Computed values

Compound, Space group, Case, Functional, Result
gaseous Si(NHMe)(NMe2)3, -, -, PBE0-D3(BJ), "shortest Si-N distance, centre to ligand 1.715 Å; maximum Si-N distance between the central atom and its ligands 1.718 Å; central Si atomic charge from intrinsic atomic orbitals 1.50 e; q_Bader(Si), central atom 3.16 e"
gaseous Si(NMe2)3(OiPr)⁺, -, "doublet, cation of: tris(dimethylamino)(isopropoxy)silane", ωB97X-D3(BJ), min. Si-N distance (centre to ligand) 1.676 Å; maximum centre-to-ligand Si–N distance 1.771 Å; Si–O separation 1.610 Å; N-Si-N bond angle (min.) 96 °; ∠(N–Si–N)_max 112 °; smallest N–Si–O bond angle 104 °
Si3N4, P6_3/m, "β-Si3N4 type, [10-11] tension, other stress components relaxed", r²SCAN, minimum Si–N distance at maximum stress among atoms that are neighbors in the unstrained crystal 1.72 Å; longest Si-N distance at maximum stress among pairs that are neighbours in the undeformed lattice 2.07 Å